DFT results

We ran PBEsol on β-RuP4 (P-1) and found that its energy of formation is -0.52 eV/atom.
When Pb substituting for Li (next to 1 As, 3 Li and 2 Sb) in Cs2Li4AsSb (Pmm2) (1 in 16) is calculated with RS-DDH (remark: doubtful), the net spin moment of the cell is 1 μB.
When Ni_Ga in Ga2SiO5 (Cmcm, #63) (with 25% nickel) is calculated with PBEsol+DMFT, the largest lasting moment of a d shell in the paramagnet is 1.007 μB and the largest instantaneous moment of a d shell is 1.373 μB.
When ZnRuMnV(110) surface (F-43m, #216) (8.3 Å thin film) is calculated with PBEsol (remark: doubtful), the calculated band gap is 0.00 eV.
We ran HSE12s on AlRuMo(110) surface (I4mm, #107) (6.2 Å thin film) and found that its density of states within about 0.2 eV of the Fermi level is 0.525 states/eV per atom.
We ran PBEsol on PdBa2PH(010) surface (P21/m, #11) (8.8 Å thin film) and found that its ionization energy is 2.70 eV.
We ran r²SCAN on Sr2CaGa2Ge2 (Immm) and found that its lattice constant a is 4.164 Å, its lattice constant b is 4.698 Å, its lattice constant c is 18.93 Å, its density is 4.483 g/cm³, its mean distance to the nearest neighbour is 2.809 Å and its shortest distance between two atoms is 2.387 Å.
When MgCu3O4 (Cmmm) is calculated with LDA, the calculated band gap is 0.00 eV.
When NiMgO3(100) surface (Pnma, #62) (10.2 Å thin film) is calculated with r2SCAN-L (remark: doubtful: it includes the strain energy of another functional's geometry), the surface energy is 1.63 J/m2.
We ran r²SCAN on Al8Ga3InY4 (I4/mmm, #139) and found that its energy of formation is -0.46 eV/atom.
When a neutral Au vacancy (10-fold site) in CaPd2Au10 (P-1) (26-atom cell) is calculated with HSE06, the density of states within about 0.4 eV of the Fermi level is 0.291 states/eV per atom.
We ran r²SCAN on Cd_Zr in zirconium monotelluride (P-6m2, #187) (1/18 substitution) and found that its density of states within about 0.4 eV of the Fermi level is 0.334 states/eV per atom.
When PdNi2Fe2Mn2 (Imm2, #44) is calculated with PBEsol (remark: doubtful), the net moment is 0.10 μB/atom.
We ran SevenNet-0 (machine-learned potential) on Zr12C6As2PSe3 (P-62m, #189) and found that its shear modulus (Hill average) is 70.67 GPa, its Young's modulus (Hill average) is 182.8 GPa, its highest zone-centre vibration of the computed cell is 425.9 cm⁻¹, its energy of mixing from Zr4C2PSe and Zr4C2AsSe in the P-6m2 structure is 1.933 meV/atom, its Poisson's ratio (Hill average) is 0.294 and its longitudinal speed of sound in a polycrystal is 6.044 km/s.
When Se_Cl in ZnN4H8Cl2 (C2/m, #12) (1/6 substitution) is calculated with HSE06, the lattice constant a is 9.146 Å, the lattice constant b is 8.348 Å, the lattice constant c is 4.148 Å, the mean distance from the doped site to its 5 nearest neighbours is 2.631 Å and the change in volume per atom is 2.501 %.
We ran PBEsol+DMFT on a vanadium substitutional on Si in CdI2-type silicon(IV) sulfide (1/9 substitution) and found that its largest lasting moment of a d shell in the paramagnet is 1.088 μB and its largest instantaneous moment of a d shell is 1.818 μB.
When Ca2HFBr2 (P-4m2, #115) is calculated with SevenNet-0+D3(BJ) (machine-learned potential), the bulk modulus is 30 GPa.
We ran r²SCAN on v_Te[0] in BiBa4TeO (Cmcm, #63) (supercell size: 28 atoms, reference: pure elements) and found that its defect formation energy is 4.63 eV.
We ran r²SCAN on Ni_Pd in AgPdCa4 (P4/mcc, #124) (1/4 substitution) and found that its substitution energy is 1.63 eV.
When an isolated sheet of Sn2Se3Te (Pmn21, #31) (2 layers thick) is calculated with HSE06+D3(BJ) (remark: doubtful), the ionization energy is 5.51 eV.
We ran r²SCAN on Mo_Nb in WNbHf2C4 (P-1, #2) (1/4 substitution) and found that its density of states within about 0.4 eV of the Fermi level is 0.283 states/eV per atom.
We ran PBEsol on the (010) surface of TlSbO4 (Cmmm) (10.8 Å film) and found that its calculated smallest direct gap is 0.290 eV.
When TaTiSr2O6 (Fm-3m, #225) is calculated with EV93, the density of states within about 0.4 eV of the Fermi level is 0.220 states/eV per atom.
We ran r²SCAN on rutile vanadium(IV) oxide(110) surface (P42/mnm, #136) (6.4 Å thin film) and found that its net moment is 0.33 μB/atom.